Q: What does LAK on r2SCAN geometries give for a Ga atom (bonded to 4 O; to 5 O without the defect; 2.29 Å from the defect) at an O vacancy (charge 0; the missing O was bonded to 3 In and 1 Ga; nearest metals In at 2.0 Å, In at 2.1 Å, In at 2.1 Å, Ga at 2.3 Å and Ga at 4.0 Å) in amorphous In-Ga-O with In:Ga = 2:1 (remark: such values missed their lab check; a learned potential made the glass; it may ionize in a larger cell)?
A: The nuclear quadrupole coupling constant C_Q of ⁷¹Ga is 19.6 MHz.

Task: estimate the LAK on r2SCAN geometries result for a Ga atom (bonded to 4 O; 3.10 Å from the defect) at an O vacancy holding one H (charge +1; as H on metal; the missing O was bonded to 3 Ga; nearest metals Ga at 1.8 Å, Ga at 2.1 Å, Ga at 2.9 Å, Ga at 3.1 Å and Ga at 3.7 Å) in amorphous Ga-Zn-O with Ga:Zn = 5:1 (remark: such values missed their lab check; a learned potential made the glass; includes a lasting rearrangement of the glass).
Answer: nuclear quadrupole coupling constant C_Q of ⁷¹Ga 14.3 MHz

Task: estimate the r2SCAN with semicore states result for a Ga atom (bonded to 4 O at 1.79 to 1.87 Å) (the lower in coupling of 2 such) in amorphous Ga-Zn-O with Ga:Zn = 2:1 (quenched structure 4, no defects) (remark: such values missed their lab check; a learned potential made the glass).
Answer: nuclear quadrupole coupling constant C_Q of ⁷¹Ga 12.4 MHz

Task: estimate the LAK on r2SCAN geometries result for a Ga atom (bonded to 5 O at 1.82 to 2.16 Å) in amorphous In-Ga-O with In:Ga = 1:2 (quenched structure 8, no defects) (remark: such values missed their lab check; a learned potential made the glass).
Answer: nuclear quadrupole coupling constant C_Q of ⁷¹Ga -27.3 MHz

Q: What does LAK on r2SCAN geometries give for a Ga atom (bonded to 5 O; to 4 O without the defect; 2.77 Å from the defect) at an O vacancy holding two H (charge +2; as one H on metal and a hydroxyl; the missing O was bonded to 1 In and 2 Ga; nearest metals Ga at 1.9 Å, In at 1.9 Å, Ga at 3.1 Å, Ga at 3.2 Å and Ga at 3.6 Å) in amorphous In-Ga-Zn oxide (In:Ga:Zn = 2:3:1) (remark: such values missed their lab check; a learned potential made the glass; includes a lasting rearrangement of the glass)?
A: The nuclear quadrupole coupling constant C_Q of ⁷¹Ga is -8.3 MHz.

Task: estimate the HSE06 on r2SCAN geometries result for a Ga atom (bonded to 4 O; 3.26 Å from the defect) at interstitial H (charge +1; as a hydroxyl; nearest metals Zn at 2.4 Å, Ga at 2.6 Å, In at 2.7 Å, Ga at 2.9 Å and Ga at 3.3 Å) in a-In–Ga–Zn–O with cation ratio In:Ga:Zn = 1:4:1 (remark: such values missed their lab check; a learned potential made the glass).
Answer: nuclear quadrupole coupling constant C_Q of ⁷¹Ga -13.2 MHz

Q: What does DFT (r2SCAN) give for a Ga atom (with a share of the trapped electrons; neighbours O at 1.90, 1.92 and 2.12 Å; nearest metal Zn at 2.34 Å; 1.74 Å from the defect) at an O vacancy (charge 0; the missing O was bonded to 1 In, 1 Ga and 2 Zn; nearest metals Ga at 1.7 Å, Zn at 2.0 Å, In at 2.4 Å, Zn at 2.5 Å and Ga at 3.2 Å) in a-In–Ga–Zn–O with cation ratio In:Ga:Zn = 3:2:1 (remark: such values missed their lab check; a learned potential made the glass)?
A: The nuclear quadrupole coupling constant C_Q of ⁷¹Ga is 30.1 MHz and the EFG tensor asymmetry is 0.50.

Q: What does LAK on r2SCAN geometries give for a Ga atom (bonded to 4 O; 2.93 Å from the defect) (the lower in coupling of 2 such) at an O vacancy holding one H (charge -1; as H on metal; the missing O was bonded to 2 Ga and 1 Zn; nearest metals Ga at 1.4 Å, Ga at 2.1 Å, Zn at 2.6 Å, Ga at 2.9 Å and Ga at 3.1 Å) in a-In–Ga–Zn–O with cation ratio In:Ga:Zn = 1:2:1 (remark: such values missed their lab check; a learned potential made the glass; it may ionize in a larger cell; metals trap two of the electrons, and in HSE06 such forms are almost never as stable as charge +1)?
A: The nuclear quadrupole coupling constant C_Q of ⁷¹Ga is 10.6 MHz.

Q: What does r2SCAN with semicore states give for a Ga atom (bonded to 4 O at 1.86 to 1.89 Å) (the lower in coupling of 2 such) in amorphous In-Ga-O with In:Ga = 1:1 (quenched structure 5, no defects) (remark: such values missed their lab check; a learned potential made the glass; the sign means little, as η is near 1)?
A: The nuclear quadrupole coupling constant C_Q of ⁷¹Ga is -14.1 MHz.

Task: estimate the HSE06 on r2SCAN geometries result for a Ga atom (bonded to 4 O; 3.09 Å from the defect) at interstitial H (charge -1; as a hydroxyl; nearest metals Ga at 2.6 Å, Ga at 2.6 Å, Ga at 2.8 Å, Ga at 2.8 Å and In at 3.0 Å) in amorphous In-Ga-O with In:Ga = 1:5 (remark: such values missed their lab check; a learned potential made the glass; the structure isn't a minimum in HSE06; metals trap two of the electrons, and in HSE06 such forms are almost never as stable as charge +1; includes a lasting rearrangement of the glass).
Answer: nuclear quadrupole coupling constant C_Q of ⁷¹Ga 14.4 MHz

Q: What does HSE06 on r2SCAN geometries give for a Ga atom (bonded to 4 O; 3.29 Å from the defect) at an O vacancy with one H 2.2 Å away (charge -1; as H on metal; the missing O was bonded to 1 Ga and 3 Zn; the metals nearest to the vacant site are Ga at 1.5 Å, Zn at 1.7 Å, Zn at 1.8 Å, Zn at 2.0 Å and Ga at 3.3 Å) in amorphous Ga-Zn-O with Ga:Zn = 1:1 (remark: such values missed their lab check; a learned potential made the glass; metals trap two of the electrons)?
A: The nuclear quadrupole coupling constant C_Q of ⁷¹Ga is -26.1 MHz.

Q: What does HSE06 on r2SCAN geometries give for a Ga atom (bonded to 5 O; 3.96 Å from the defect) at an O vacancy with one H 2.8 Å away (charge -1; as H on metal; the missing O was bonded to 3 In; the metals nearest to the vacant site are In at 1.9 Å, In at 2.0 Å, In at 2.5 Å, In at 3.1 Å and In at 3.2 Å) in a-In–Ga–Zn–O with cation ratio In:Ga:Zn = 4:2:3 (remark: such values missed their lab check; a learned potential made the glass; metals trap two of the electrons, and in HSE06 such forms are almost never as stable as charge +1)?
A: The nuclear quadrupole coupling constant C_Q of ⁷¹Ga is -21.4 MHz.

Task: estimate the LAK on r2SCAN geometries result for a Ga atom (bonded to 4 O at 1.83 to 1.89 Å) (the 3rd highest in coupling of 3 such) in amorphous In-Ga-Zn oxide (In:Ga:Zn = 1:3:6) (defect-free, quenched sample 5) (remark: such values missed their lab check; a learned potential made the glass; the sign means little, as η is near 1).
Answer: nuclear quadrupole coupling constant C_Q of ⁷¹Ga -15.8 MHz

Task: estimate the DFT (r2SCAN) result for a Ga atom (bonded to 4 O; 3.30 Å from the defect) at an O vacancy (charge +2; the missing O was bonded to 2 Ga and 2 Zn; nearest metals Ga at 1.7 Å, Zn at 2.1 Å, Ga at 2.5 Å, Zn at 2.7 Å and Ga at 3.1 Å) in InGaZnO4 (amorphous, low density, 4.75 g/cm³) (remark: such values missed their lab check; a learned potential made the glass; includes a lasting rearrangement of the glass).
Answer: nuclear quadrupole coupling constant C_Q of ⁷¹Ga 26.4 MHz and EFG tensor asymmetry 0.64

Task: estimate the r2SCAN with semicore states result for a Ga atom (bonded to 4 O at 1.83 to 1.89 Å) in amorphous Ga-Zn-O with Ga:Zn = 1:5 (quenched structure 3, no defects) (remark: such values missed their lab check; a learned potential made the glass).
Answer: nuclear quadrupole coupling constant C_Q of ⁷¹Ga -13.7 MHz

Q: What does DFT (r2SCAN) give for a Ga atom (bonded to 4 O; 3.66 Å from the defect) at an O vacancy holding two H (charge 0; as two H on metals; the missing O was bonded to 3 Ga; nearest metals Ga at 1.7 Å, Ga at 2.1 Å, Ga at 2.9 Å, Ga at 3.2 Å and Ga at 3.5 Å) in glassy Ga2O3 (remark: such values missed their lab check; a learned potential made the glass)?
A: The nuclear quadrupole coupling constant C_Q of ⁷¹Ga is -24.1 MHz and the EFG tensor asymmetry is 0.34.

Task: estimate the HSE06 on r2SCAN geometries result for a Ga atom (bonded to 4 O; 2.76 Å from the defect) at an O vacancy (charge +2; the missing O was bonded to 2 In, 1 Ga and 1 Zn; nearest metals In at 2.3 Å, Zn at 2.5 Å, Ga at 2.8 Å, In at 2.8 Å and Ga at 3.0 Å) in a-In–Ga–Zn–O with cation ratio In:Ga:Zn = 1:1:2 (remark: such values missed their lab check; a learned potential made the glass).
Answer: nuclear quadrupole coupling constant C_Q of ⁷¹Ga 18.3 MHz

Task: estimate the LAK on r2SCAN geometries result for a Ga atom (bonded to 4 O; 3.99 Å from the defect) at interstitial H (charge -1; as H on metal; nearest metals Zn at 1.6 Å, Zn at 1.7 Å, Ga at 2.7 Å, Zn at 3.0 Å and Ga at 3.5 Å) in amorphous Ga-Zn-O with Ga:Zn = 1:2 (remark: such values missed their lab check; a learned potential made the glass; usually not the lowest form at this charge; includes a lasting rearrangement of the glass).
Answer: nuclear quadrupole coupling constant C_Q of ⁷¹Ga 18.0 MHz

Task: estimate the LAK on r2SCAN geometries result for a Ga atom (bonded to 4 O at 1.82 to 1.90 Å) in amorphous In-Ga-O with In:Ga = 3:1 (quenched structure 5, no defects) (remark: such values missed their lab check; a learned potential made the glass).
Answer: nuclear quadrupole coupling constant C_Q of ⁷¹Ga -10.1 MHz

Task: estimate the DFT (r2SCAN) result for a Ga atom (with a share of the trapped electrons; neighbours O at 1.85, 1.87 and 1.96 Å; nearest metal In at 2.70 Å; 1.87 Å from the defect) at an O vacancy holding one H (charge -1; as H on metal; the missing O was bonded to 3 In and 1 Ga; nearest metals In at 1.8 Å, Ga at 1.9 Å, In at 2.4 Å, In at 2.8 Å and In at 3.4 Å) in a-In–Ga–Zn–O with cation ratio In:Ga:Zn = 10:1:1 (remark: such values missed their lab check; a learned potential made the glass; it may ionize in a larger cell; metals trap two of the electrons, and in HSE06 such forms are almost never as stable as charge +1; the sign means little, as η is near 1).
Answer: nuclear quadrupole coupling constant C_Q of ⁷¹Ga 16.7 MHz and EFG tensor asymmetry 0.82

Task: estimate the HSE06 on r2SCAN geometries result for a Ga atom (bonded to 5 O; 3.63 Å from the defect) at an O vacancy holding two H (charge +2; as one H on metal and a hydroxyl; the missing O was bonded to 3 In and 1 Zn; nearest metals In at 2.1 Å, In at 2.1 Å, Zn at 2.5 Å, In at 2.6 Å and Zn at 3.2 Å) in a-In–Ga–Zn–O with cation ratio In:Ga:Zn = 2:1:3 (remark: such values missed their lab check; a learned potential made the glass; the sign means little, as η is near 1).
Answer: nuclear quadrupole coupling constant C_Q of ⁷¹Ga -9.5 MHz